{"compound": "Ga₂TeS", "space_group": "#166", "method": "PET-OMat-S (machine-learned potential)", "volume [Å³/atom]": 22.3}
{"compound": "rhombohedral graphite (C)", "space_group": "R-3m", "system": "+1% biaxial strain in the (0001) plane", "method": "LDA", "strain energy per atom [meV per atom]": 5.290, "⟨σ_∥⟩ (tension positive) [GPa]": 12.90}